{"formula": "CsMnF₄", "sg": "I4/mcm, #140", "xc": "DFT-PBE", "computed band gap [eV]": 2.71}
{"formula": "Pm₃Y₂S₄", "sg": "P-3m1, #164", "xc": "r2SCAN+rVV10", "remark": "4f levels left out", "computed band gap [eV]": 0.00}
{"formula": "RbZnP₃O₉", "sg": "R3, #146", "xc": "DFT-r2SCAN", "computed band gap [eV]": 5.48}
{"formula": "Ta₄Re₅", "sg": "I4/mmm, #139", "xc": "DFT-PBE", "computed band gap [eV]": 0.00}
{"formula": "BaPb3F8", "sg": "Pm", "xc": "an optimally tuned hybrid with spin-orbit coupling", "computed band gap [eV]": 6.81}
{"formula": "potassium aluminate (KAlO₂)", "sg": "Ima2, #46", "xc": "DFT-HSE06", "computed band gap [eV]": 5.47}
{"formula": "SrLaFeTcO₆", "sg": "Pc, #7", "xc": "DFT-r2SCAN", "computed band gap [eV]": 1.01}
{"formula": "Cs2NaLaBr6", "sg": "I4/m", "xc": "HSEsol", "computed band gap [eV]": 5.64}
{"formula": "lanthanum dioxymonocyanamide (La₂O₂(CN₂))", "sg": "Fmmm, #69", "xc": "DFT-HSE06", "computed band gap [eV]": 3.40}
{"formula": "double perovskite cesium sodium lanthanum chloride", "xc": "G0W0 with spin-orbit coupling", "computed band gap [eV]": 8.24}
{"formula": "Rb₅CuO₂S", "sg": "P4/mmm, #123", "xc": "DFT-HSE06", "computed band gap [eV]": 2.36}
{"formula": "vanadium oxydifluoride (VOF₂)", "sg": "Fdd2, #43", "xc": "DFT-PBE", "computed band gap [eV]": 0.81}